First-principles data

We ran r2SCAN on CaLaCuAl₇ (112) [P4mm] (terminated by a half-occupied layer of Al, with Al and CaLaAl₄ beneath and, on the other side, terminated by a half-occupied layer of Al, with CuAl beneath) and found that its mean specific surface energy is 1.08 J m⁻² and its azimuthally averaged mean surface stress (tensile > 0) is 1.2 N/m. When a neutral B monovacancy (V_B) in Ca₃Si₉B₃₆C [R3m] (site 9b at 0.24 0.76 0.44, B-rich) is calculated with r2SCAN, the ΔEf without atomic relaxation is 3.84 eV. When an As monovacancy (V_As) in LaYZn₂As₂O₂ [P4mm] (site 1a at 0 0 0.46) is calculated with r2SCAN with HSE06 band edges, the donor level (+/0) above Ev is 1.10 eV, the donor level (+/0) below Ec is 0.47 eV, the acceptor level (0/-) above Ev is 1.17 eV, the acceptor level (0/-) below Ec is 0.40 eV, the double acceptor level (-/2-) above Ev is 1.21 eV and the double acceptor level (-/2-) below Ec is 0.36 eV. We ran r2SCAN with HSE06 band edges on substitutional F on the O site (F_O) in stillwellite-type LaGeBO₅ [P3₁] (site 3a at 0.55 0.39 0.66, in the growth that favours it most) and found that its formation energy (EF = Eg/2) is 0.95 eV. We ran r2SCAN on tetragonal PtS (100) (terminated by a half-occupied layer of PtS₂, with Pt beneath) and found that its surface formation energy is 1.1 J m⁻². We ran r2SCAN+U on V₅W₃O₂₀ [P1] and found that its energy above the hull (EAH) is 26 meV atom⁻¹ and its crystal density is 5.27 g/cm³. Experiment gives V5W3O20 (monoclinic, R-Nb2O5 type, C2/m) a density of 5.18 g/cm³ (directly measured density). When CrBrCl₂ [C2/m] is calculated with r2SCAN+U+rVV10, the net magnetisation M of the isolated layer is 3 μB per formula unit, the geometric thickness of one layer (without vdW radii) is 2.89 Å, the monolayer strain on release from the crystal is 0.0 %, the stacking period per layer in the parent crystal is 5.88 Å and the shortest interatomic distance between layers is 3.68 Å. We ran HSE06 on a Zn–Mg defect pair (Zn_In–Mg_In) in c-In₂O₃ (remark: the host may rearrange around Mg_In–Zn_In(+1); the host may rearrange around Mg_In(+1); the host may rearrange around Zn_In(+1)) and found that its Eb (Fermi level at the host's own trapped hole's level, > 0 is attractive) is 1.26 eV.